compound; system; theory; remark; result
a-InZnO (In:Zn = 1:2); 48 Zn atoms, defect-free, quenched sample 5; HSE06 on r²SCAN geometries; "such values missed their lab check; a learned potential made the glass"; "mean absolute ⁶⁷Zn quadrupolar coupling constant C_Q over all sites 19.8 MHz; average magnitude of C_Q(⁶⁷Zn) for the 42 Zn atoms bonded to 4 O 20.1 MHz; average magnitude of C_Q(⁶⁷Zn) for the 6 Zn atoms bonded to 5 O 18.1 MHz"
a-GaZnO (Ga:Zn = 1:5); 60 Zn atoms, defect-free, quenched sample 6; DFT-r2SCAN; "such values missed their lab check; a learned potential made the glass"; "mean absolute ⁶⁷Zn quadrupolar coupling constant C_Q over all sites 21.1 MHz; average magnitude of C_Q(⁶⁷Zn) for the 55 Zn atoms bonded to 4 O 21.4 MHz; average magnitude of C_Q(⁶⁷Zn) for the 5 Zn atoms bonded to 5 O 18.7 MHz"